[r2SCAN+rVV10] wurtzite AlN:Hf with 6.25% cation-site substitution and 2.08% of cation sites vacant for charge compensation, (0001) film, εxx = εyy = +2%, single SQS cell (Al44Hf3N48) (remark: not checked against measurements): longitudinal sound speed along c at open circuit = 9.17 km/s
[r2SCAN+rVV10] wurtzite AlN alloyed with Lu at 16.7% of the cation sites, (0001) film, εxx = εyy = -1%, single SQS cell (Al40Lu8N48) (remark: not checked against measurements): longitudinal sound speed along c at open circuit = 8.34 km/s
[DFT-LDA] wurtzite AlN alloyed with In at 33.3% of the cation sites, (0001) film, εxx = εyy = 0%, single SQS cell (Al32In16N48) (remark: not checked against measurements): longitudinal sound speed along c at open circuit = 8.38 km/s
[DFT-LDA] wurtzite AlN with B on 4.17% of the cation sites and Lu on 4.17% of the cation sites, stress-free, one quasi-random Al44B2Lu2N48 cell: longitudinal sound speed along c at open circuit = 10.13 km/s
[DFT-LDA] wurtzite GaN with Li on 12.5% of the cation sites and Zr on 25% of the cation sites, stress-free, one quasi-random Ga30Zr12Li6N48 cell (remark: not checked against measurements): longitudinal sound speed along c at open circuit = 6.30 km/s
[HSE06 hybrid DFT] wurtzite GaN alloyed with Be and Si at 12.5% and 12.5% of the cation sites, respectively, stress-free, Ga36Be6Si6N48 SQS supercell, one configuration (remark: not checked against measurements): longitudinal sound speed along c at open circuit = 8.42 km/s
[DFT (PBEsol)] wurtzite GaN alloyed with Sr and Si at 4.17% and 4.17% of the cation sites, respectively, stress-free, Ga44Sr2Si2N48 SQS supercell, one configuration (remark: not checked against measurements): longitudinal sound speed along c at open circuit = 7.75 km/s
[r2SCAN meta-GGA] wurtzite AlN alloyed with Lu at 50% of the cation sites, stress-free, Al24Lu24N48 SQS supercell, one configuration: longitudinal sound speed along c at open circuit = 5.59 km/s
[DFT (PBEsol)] wurtzite AlN alloyed with Mg and W at 12.5% and 4.17% of the cation sites, respectively, stress-free, Al40Mg6W2N48 SQS supercell, one configuration: longitudinal sound speed along c at open circuit = 9.17 km/s
[r2SCAN+rVV10] wurtzite AlN alloyed with Lu at 8.33% of the cation sites, (0001) film, εxx = εyy = -1%, single SQS cell (Al44Lu4N48) (remark: not checked against measurements): longitudinal sound speed along c at open circuit = 9.59 km/s
[DFT (PBEsol)] wurtzite Al0.67Sc0.33N alloyed with B at 16.7% of the cation sites, (0001) film, εxx = εyy = +1%, single SQS cell (Al24Sc16B8N48) (remark: not checked against measurements): longitudinal sound speed along c at open circuit = 7.95 km/s
[DFT (PBEsol)] wurtzite AlN alloyed with Mg and Zr at 16.7% and 16.7% of the cation sites, respectively, stress-free, Al32Mg8Zr8N48 SQS supercell, one configuration: longitudinal sound speed along c at open circuit = 8.38 km/s